Simulation summary

compound & space group & functional & result \\
\hline
LaCa$_{2}$Se$_{3}$ & C2/m, monoclinic & HSE & calculated band gap 0.00 eV \\
In$_{2}$Ir & Fm$\bar{3}$m, cubic & optB88-vdW & lowest optical phonon at the zone centre (negative if imaginary) 132.8 cm⁻¹ \\